| formula | system | theory | remark | thermochemical reaction threshold ΔE(0 K) [eV] |
|---|---|---|---|---|
| gas-phase dissociative ionization e⁻ + RhCp(C4H6) → Rh(C4H6)⁺ + Cp + 2 e⁻ | ligand: butadiene | r2SCAN-D4//ωB97X-D3(BJ) | not checked against measurements | 10.57 |
| O-loss channel forming RuBr₃⁻ in DEA to gaseous RuOBr₃ | - | r2SCAN-D4//ωB97X-D3(BJ) | not checked against measurements | 1.14 |
| H-loss channel forming SnH(CF₃)⁻ in DEA to gaseous SnH₂(CF₃) | - | r2SCAN-D4//ωB97X-D3(BJ) | not checked against measurements | 0.14 |
| the gas-phase dissociative ionization e⁻ + Mo(vinyl)F5 → MoF5 + C2H3⁺ + 2 e⁻ | - | B2GP-PLYP-D3(BJ)//ωB97X-D3(BJ) | not checked against measurements | 10.06 |
| the gas-phase dissociative ionization e⁻ + NbMe → Nb⁺ + CH3 + 2 e⁻ | - | r2SCAN-D4//ωB97X-D3(BJ) | not checked against measurements; an atom's spin-orbit lowering may be too small | 9.44 |
| e + SiF₂(OSiH₃) → SiH₃O + SiF₂+ + 2e (dissociative ionization, gas phase) | - | r2SCAN-D4//ωB97X-D3(BJ) | not checked against measurements | 14.22 |
| dissociative electron capture by gaseous CH₂FCN to give CHFCN + H⁻ | parent molecule: fluoroacetonitrile | r2SCAN-D4//ωB97X-D3(BJ) | not checked against measurements | 2.91 |
| formation of the SeCl⁺/NH₂⁻ ion pair in electron collisions with free SeCl(NH₂) molecules | - | PBE0-D3(BJ)//ωB97X-D3(BJ) | not checked against measurements | 11.32 |
| the gas-phase dissociative ionization e⁻ + CH2FO → HCOF + H⁺ + 2 e⁻ | parent molecule: fluoromethoxy radical | ωB97M-V//ωB97X-D3(BJ) | not checked against measurements | 13.91 |
| e + GaH(PH₃) → PH₃ + GaH+ + 2e (dissociative ionization, gas phase) | - | PBE0-D3(BJ)//ωB97X-D3(BJ) | not checked against measurements | 8.67 |
| gas-phase dissociative ionization e⁻ + Ti(NHMe)4 → Ti(NHMe)3 + NHMe⁺ (rearranged) + 2 e⁻ | - | PBE0-D3(BJ)//ωB97X-D3(BJ) | not checked against measurements | 9.45 |
| the gas-phase dissociative electron attachment e⁻ + CHBr2 → CHBr⁻ + Br | - | B2GP-PLYP-D3(BJ)//ωB97X-D3(BJ) | not checked against measurements | 1.56 |
| F-loss channel forming MoO⁻ in DEA to gaseous MoOF | - | CCSD(T)//ωB97X-D3(BJ) | not checked against measurements; some of this molecule's thresholds have a large triples correction; a ground state's spin is unsure | 4.82 |
| gas-phase dissociative ionization e⁻ + MoCl3(PMe3)2 → MoCl2(PMe3)2⁺ + Cl + 2 e⁻ | - | r2SCAN-D4//ωB97X-D3(BJ) | not checked against measurements; a ground state's spin is unsure | 9.49 |
| gas-phase dissociative ionization e⁻ + Et2S → CH3CHSCH2CH3 + H⁺ + 2 e⁻ | parent molecule: diethyl sulfide | CCSD(T)//ωB97X-D3(BJ) | not checked against measurements | 17.52 |
| gas-phase electron-impact dissociative ionization CH₂Br₂ + e⁻ → H⁺ + CHBr₂ + 2e⁻ | - | PBE0-D3(BJ)//ωB97X-D3(BJ) | - | 17.59 |
| the gas-phase dissociative ionization e⁻ + AsS2 → AsS⁺ + S + 2 e⁻ | - | PBE0-D3(BJ)//ωB97X-D3(BJ) | not checked against measurements | 10.76 |
| gas-phase dissociative electron attachment e⁻ + Pd(allyl)H → Pd(allyl) + H⁻ | - | ωB97M-V//ωB97X-D3(BJ) | not checked against measurements | 1.91 |
| gas-phase DEA channel Rh(CO)₃(NO) + e⁻ → Rh(CO)₂(NO)⁻ + CO | - | r2SCAN-D4//ωB97X-D3(BJ) | not checked against measurements; the double hybrid and the other functionals disagree | -0.89 |
| gas-phase ion-pair formation e⁻ + ZnMe(CF3) → ZnMe⁺ + CF3⁻ + e⁻ | - | PBE0-D3(BJ)//ωB97X-D3(BJ) | not checked against measurements | 8.83 |
| the gas-phase dissociative ionization e⁻ + WCl(NH2) → WCl⁺ + NH2 + 2 e⁻ | - | ωB97M-V//ωB97X-D3(BJ) | not checked against measurements; a ground state's spin is unsure | 12.10 |
| gas-phase dissociative electron attachment e⁻ + GaH(NEtMe) → Ga(NEtMe) + H⁻ | - | r2SCAN-D4//ωB97X-D3(BJ) | not checked against measurements | 0.77 |
| gas-phase ion-pair production with cation rearrangement (e⁻ + PtI₄ → PtI₃⁺ + I⁻ + e⁻) | - | PBE0-D3(BJ)//ωB97X-D3(BJ) | not checked against measurements; a ground state's spin is unsure | 6.96 |
| dissociative electron ionisation of an isolated PbBr₂ molecule into PbBr⁺, atomic bromine and 2 outgoing electrons | - | r2SCAN-D4//ωB97X-D3(BJ) | not checked against measurements | 10.35 |
| gas-phase electron-impact dissociative ionization CF₃CH₂CHF₂ + e⁻ → F⁺ + CF₃CH₂CHF + 2e⁻ | parent molecule: 1,1,1,3,3-pentafluoropropane | r2SCAN-D4//ωB97X-D3(BJ) | - | 22.45 |
| the gas-phase ion-pair formation e⁻ + TiCpCl → TiCp⁺ + Cl⁻ + e⁻ | - | PBE0-D3(BJ)//ωB97X-D3(BJ) | not checked against measurements | 7.42 |
| the gas-phase dissociative electron attachment e⁻ + Hf(iPr)Cl3 → HfCl3⁻ + iPr | - | PBE0-D3(BJ)//ωB97X-D3(BJ) | not checked against measurements | 1.73 |
| gas-phase dissociative ionization e⁻ + Mg(NH2)(NEt2) → Mg(NH2) + NEt2⁺ (rearranged) + 2 e⁻ | - | B2GP-PLYP-D3(BJ)//ωB97X-D3(BJ) | not checked against measurements | 8.11 |
| the gas-phase ion-pair formation e⁻ + InMe(iPr) → In(iPr)⁺ + CH3⁻ + e⁻ | - | CCSD(T)//ωB97X-D3(BJ) | not checked against measurements | 7.75 |
| Pt⁻ formation via the gas-phase ion-pair process Pt(CO) + e → Pt⁻ + CO⁺ + e | - | CCSD(T)//ωB97X-D3(BJ) | not checked against measurements; includes a large, rough spin-orbit shift | 14.74 |
| gas-phase dissociative electron attachment e⁻ + MgCp(SMe) → Mg(SMe) + Cp⁻ | - | ωB97M-V//ωB97X-D3(BJ) | not checked against measurements | 1.83 |
| gas-phase DEA channel Si(NCO)₂ + e⁻ → Si(NCO)⁻ + NCO | - | CCSD(T)//ωB97X-D3(BJ) | not checked against measurements | 3.46 |